DFT results

vapor-phase elimination of atomic F from SbF$_2$ to give SbF by B2GP-PLYP-D3(BJ)//ωB97X-D3(BJ) (remark: not checked against measurements) -> bond dissociation energy at 0 K 4.47 eV
unimolecular gas-phase decomposition of RuF(CO)$_3$ to RuF(CO)$_2$ + CO by CCSD(T)//ωB97X-D3(BJ) (remark: not checked against measurements) -> bond dissociation energy at 0 K 1.03 eV
gas-phase dissociation TiCl2(OtBu) → TiCl(OtBu) + Cl by r2SCAN-D4//ωB97X-D3(BJ) (remark: not checked against measurements) -> bond dissociation energy at 0 K 4.91 eV
gas-phase dissociation Ru(CO)3(NCMe) → Ru(CO)3 + MeCN, NCMe: acetonitrile by ωB97M-V//ωB97X-D3(BJ) (remark: not checked against measurements) -> bond dissociation energy at 0 K 1.35 eV